r2SCAN meta-GGA predicts that K2IrH7 (C2/c) has a cohesive energy Ec including the spin-orbit interaction of 2.81 eV atom⁻¹.

r²SCAN+rVV10 and HSE06 predicts that AgSb2F12 (P-1) has a strongest infrared line wavenumber of 472 1/cm, a band strength A of the most intense IR absorption of 466 km/mol, a total intensity of the IR-active modes of 3048 km/mol and a frequency of the highest polar LO mode of 721 1/cm.

r2SCAN meta-GGA predicts that YO(OH) (P21/m) has a square root of the a-axis mean-square displacement of H at 298 K of 0.107 angstrom, a √⟨u_b²⟩ of H at 298 K of 0.311 angstrom and a root mean square atomic displacement (H, ∥ c, 298 K) of 0.208 angstrom.

HSE06 with spin–orbit coupling predicts that mobile electrons in BaMgZn2F8 (P-1) has a Seebeck coefficient (1e+18 cm⁻³ doping, 900 K) of -559 μV/K, a Seebeck coefficient (1e+19 cm⁻³ doping, 900 K) of -362 μV/K and a Seebeck coefficient (1e+20 cm⁻³ doping, 900 K) of -176 μV/K.